Computed values

OH-terminated amorphous InGaZnO4 (6.9 OH nm⁻²), band of the O-H stretch of OH bonded to Ga and In (one mode per cell) at the reacting site after the step O-H* + O-HfCl3* → (O)2HfCl2* + HCl (earlier: HfCl4 binds at O-H and loses Cl as HCl), simulation cell of 1.2 nm² / r2SCAN+rVV10 (remark: one small patch, and a learned potential made the glass; the product may have lower forms) / bond length averaged over the stretching bonds 0.963 Å / axial component of the bond's Cartesian interatomic force constant 49.6 eV/Å²
wurtzite GaN [P63mc], Ca on Ga's site next to P on N's site, charge 0, spin 1/2, about C3v symmetry, nucleus: Ga with 4 N at 1.96 to 1.97 Å, 3.06 Å from the atom with the most spin / PBEsol on HSE06 geometries (remark: the isotropic part lacks core polarization) / Fermi contact term for ⁶⁹Ga -1.53 MHz / ⁶⁹Ga anisotropic hyperfine parameter b (A∥ = a + 2b) 0.48 MHz
the reaction SiF3* → SiF2* + F* on Si/Ti-terminated Ti5Si3(0001) / harmonic transition-state theory on RPBE//rev-vdW-DF2 (remark: the program warned about an electronic state) / base-10 logarithm of the forward reaction rate constant in s⁻¹ at 200 °C 3.0 / base-10 logarithm of the forward reaction rate constant in s⁻¹ at 300 °C 4.9 / base-10 logarithm of the forward reaction rate constant in s⁻¹ at 400 °C 6.1 / log10 of the reverse rate coefficient in s⁻¹ per surface site at 300 °C, for unit coverages of the reacting species 0.4
pristine Ru(0001), band of the skeletal bend at B bonded to two F and Ru (mixed with the Ru-F stretch of F bonded to B and Ru; the higher in wavenumber of 2 such; one mode per cell) at the reacting site before the step F* + BF2* → BF3 (earlier: BF3 dissociates at its bond to F), simulation cell of 1.0 nm² / r2SCAN+rVV10 (remark: such values missed their lab check in r2SCAN+rVV10) / vibrational frequency in the harmonic approximation 564 cm⁻¹
ordered AlSb0.75As0.25 [P-43m, no. 215], interstitial phosphorus, chemically ordered alloy / DD-RSH-CAM (remark: a lower state may be missing; the guest may have taken a host atom's site; a charge may not be stable; a further charge may be stable; this method missed its lab check) / highest thermodynamically stable charge state 3 e
scandium trialuminide [Pm-3m, no. 221], L1_2, 2 GPa constant triaxial tension, additional tensile load along [100], other stress components relaxed, stress and strain referenced to the state under hydrostatic tension / r2SCAN meta-GGA (remark: past the first instability in r2SCAN) / length of the most stretched Al–Al bond at 12.5% tensile strain 3.074 Å / length of the most stretched Al–Al bond at 15% tensile strain 3.109 Å / length of the most stretched Al–Al bond at 17.5% tensile strain 3.144 Å / length of the most stretched Al–Al bond at 20% tensile strain 3.181 Å / length of the most stretched Al–Al bond at 22.5% tensile strain 3.220 Å / length of the most stretched Al–Al bond at 25% tensile strain 3.258 Å
monoclinic gallia, beryllium–calcium complex (Be_Ga–Ca_Ga), energetically preferred configuration in each charge state / r2SCAN meta-GGA (remark: the pair may not be bound; its two charges lie on unlike sites or axes; not checked against measurements) / (-/2-) double acceptor level above the valence band 1.06 eV / pressure coefficient of ε(-1/-2) − E_V 10 meV/GPa / pressure coefficient of the depth of the (-1/-2) charge transition level below the conduction band edge 35 meV/GPa
(000-1) face of 4H-SiC with one H on each top C atom, after adsorbing 3.1 HCl units per nm², cell area 0.98 nm² / r2SCAN+rVV10 (remark: a rebuilt layer, which a real surface needn't reach; on the hexagonally stacked one of this polytype's two terraces; this method missed its lab check on level shifts) / highest occupied state of the slab's upper half relative to the vacuum level -4.99 eV / local LUMO energy in the slab's upper half (vacuum level as zero) -2.06 eV